DFT results

[r²SCAN+rVV10] HfWO4 (space group #12): atomic volume = 11 A^3/atom